DFT results

## ZrNiBi (space group F-43m, No. 216)
r2SCAN results
states at the Fermi level per eV per atom of its element (Zr 4d): 1.10
states at the Fermi level per eV per atom of its element (Ni 3d): 0.48
states at the Fermi level per eV per atom of its element (Bi 6s): 0.043
states at the Fermi level per eV per atom of its element (Bi 6p): 0.18

## V3RhN (space group Pm-3m, No. 221)
r2SCAN results
states at the Fermi level per eV per atom of its element (V 3d): 0.84
states at the Fermi level per eV per atom of its element (Rh 4d): 0.50
states at the Fermi level per eV per atom of its element (N 2p): 0.031

## Pt5Be4Zn (space group P4/mmm, No. 123)
r2SCAN results
states at the Fermi level per eV per atom of its element (Pt 5d): 0.14
states at the Fermi level per eV per atom of its element (Zn 3d): 0.008

## TaMn2 (space group P6_3/mmc, No. 194)
r2SCAN results
states at the Fermi level per eV per atom of its element (Ta 5d): 0.91
states at the Fermi level per eV per atom of its element (Mn 3d): 0.59

## VIr2Al8 (space group Immm, No. 71)
r2SCAN results
states at the Fermi level per eV per atom of its element (V 3d): 0.46
states at the Fermi level per eV per atom of its element (Ir 5d): 0.14
states at the Fermi level per eV per atom of its element (Al 3p): 0.084

## Sr4LaSe5 (space group I4/mmm, No. 139)
r2SCAN+rVV10 results
states at the Fermi level per eV per atom of its element (Sr 4d): 0.13
states at the Fermi level per eV per atom of its element (La 5d): 0.94
states at the Fermi level per eV per atom of its element (La 4f): 0.16
states at the Fermi level per eV per atom of its element (Se 4p): 0.024

## Ca2Pt4Si3As (space group P-4m2)
r2SCAN results
states at the Fermi level per eV per atom of its element (Ca 3d): 0.33
states at the Fermi level per eV per atom of its element (Pt 5d): 0.30
states at the Fermi level per eV per atom of its element (Si 3p): 0.47
states at the Fermi level per eV per atom of its element (As 4s): 0.061
states at the Fermi level per eV per atom of its element (As 4p): 0.21

## Ba8PdAgAu2 (space group P2/m, No. 10)
r2SCAN results
states at the Fermi level per eV per atom of its element (Ba 5d): 0.75
states at the Fermi level per eV per atom of its element (Pd 4d): 0.048
states at the Fermi level per eV per atom of its element (Ag 4d): 0.014
states at the Fermi level per eV per atom of its element (Au 5d): 0.022

## Sc4BiSb2 (space group I-42d, No. 122)
r2SCAN results
states at the Fermi level per eV per atom of its element (Sc 3d): 0.48
states at the Fermi level per eV per atom of its element (Bi 6s): 0.003
states at the Fermi level per eV per atom of its element (Bi 6p): 0.084
states at the Fermi level per eV per atom of its element (Sb 5s): 0.005
states at the Fermi level per eV per atom of its element (Sb 5p): 0.075

## HfMo2Al2 (space group P4/mbm)
r2SCAN results
states at the Fermi level per eV per atom of its element (Hf 5d): 0.38
states at the Fermi level per eV per atom of its element (Mo 4d): 0.55
states at the Fermi level per eV per atom of its element (Al 3p): 0.027

## LiNb4O6 (space group Pmmm, No. 47)
r2SCAN results
states at the Fermi level per eV per atom of its element (Nb 4d): 0.55
states at the Fermi level per eV per atom of its element (O 2p): 0.053

## Sr2IrSi2 (space group C2/m, No. 12)
r2SCAN results
states at the Fermi level per eV per atom of its element (Sr 4d): 0.32
states at the Fermi level per eV per atom of its element (Ir 5d): 0.33
states at the Fermi level per eV per atom of its element (Si 3p): 0.27

## Ti4CoPd3 (space group P4/mmm, No. 123)
r2SCAN results
states at the Fermi level per eV per atom of its element (Ti 3d): 1.22
states at the Fermi level per eV per atom of its element (Co 3d): 0.30
states at the Fermi level per eV per atom of its element (Pd 4d): 0.28

## PrZn2 (space group Imma, No. 74)
r2SCAN results
states at the Fermi level per eV per atom of its element (Pr 5d): 1.48
states at the Fermi level per eV per atom of its element (Zn 3d): 0.014

## TaV2Mo3 (space group P4/mmm)
r2SCAN results
states at the Fermi level per eV per atom of its element (Ta 5d): 0.39
states at the Fermi level per eV per atom of its element (V 3d): 0.62
states at the Fermi level per eV per atom of its element (Mo 4d): 0.53

## ZrTi2Te (space group Cmcm, No. 63)
r2SCAN results
states at the Fermi level per eV per atom of its element (Zr 4d): 0.52
states at the Fermi level per eV per atom of its element (Ti 3d): 1.02
states at the Fermi level per eV per atom of its element (Te 5s): 0.009
states at the Fermi level per eV per atom of its element (Te 5p): 0.028

## SrMnHf2N4 (space group Cmcm)
r2SCAN results
states at the Fermi level per eV per atom of its element (Sr 4d): 0.042
states at the Fermi level per eV per atom of its element (Mn 3d): 0.26
states at the Fermi level per eV per atom of its element (Hf 5d): 0.060
states at the Fermi level per eV per atom of its element (N 2p): 0.055

## Ta2V3Mo4 (space group C2/m, No. 12)
r2SCAN results
states at the Fermi level per eV per atom of its element (Ta 5d): 0.66
states at the Fermi level per eV per atom of its element (V 3d): 1.15
states at the Fermi level per eV per atom of its element (Mo 4d): 0.48

## Hf2AgIn3 (space group P4/mmm)
r2SCAN results
states at the Fermi level per eV per atom of its element (Hf 5d): 0.85
states at the Fermi level per eV per atom of its element (Ag 4d): 0.048
states at the Fermi level per eV per atom of its element (In 5s): 0.039
states at the Fermi level per eV per atom of its element (In 5p): 0.25

## Zr4Ga3Al (space group Pmm2, No. 25)
r2SCAN results
states at the Fermi level per eV per atom of its element (Zr 4d): 0.96
states at the Fermi level per eV per atom of its element (Ga 4s): 0.004
states at the Fermi level per eV per atom of its element (Ga 4p): 0.13
states at the Fermi level per eV per atom of its element (Al 3p): 0.16

## Pd6BiTe (space group P4/mmm, No. 123)
r2SCAN results
states at the Fermi level per eV per atom of its element (Pd 4d): 0.71
states at the Fermi level per eV per atom of its element (Bi 6s): 0.073
states at the Fermi level per eV per atom of its element (Bi 6p): 0.67
states at the Fermi level per eV per atom of its element (Te 5s): 0.059
states at the Fermi level per eV per atom of its element (Te 5p): 1.22

## Hf6AuSb2 (space group P-62m, No. 189)
r2SCAN results
states at the Fermi level per eV per atom of its element (Hf 5d): 0.72
states at the Fermi level per eV per atom of its element (Au 5d): 0.12
states at the Fermi level per eV per atom of its element (Sb 5s): 0.007
states at the Fermi level per eV per atom of its element (Sb 5p): 0.062

## SmCo2B2 (space group I4/mmm, No. 139)
r2SCAN results
states at the Fermi level per eV per atom of its element (Sm 5d): 0.48
states at the Fermi level per eV per atom of its element (Co 3d): 0.38
states at the Fermi level per eV per atom of its element (B 2p): 0.15

## Y2PdAu8 (space group Immm, No. 71)
r2SCAN results
states at the Fermi level per eV per atom of its element (Y 4d): 0.69
states at the Fermi level per eV per atom of its element (Pd 4d): 0.39
states at the Fermi level per eV per atom of its element (Au 5d): 0.070